DFT results

Task: estimate the DFT-PBEsol result for Ga on the Si site (GaSi) in orthorhombic titanium disilicide in Fddd, #70 (a < b < c axis setting) (remark: not checked against measurements).
Answer: formation energy relative to that of Ga's most stable site (extreme Ti-rich limit, where a native defect costs no energy) 0.00 eV, formation energy relative to that of Ga's most stable site (extreme Si-rich limit, where a native defect costs no energy) 1.08 eV and formation energy relative to that of Ga's most stable site (chemical potentials midway between their two extremes) 0.00 eV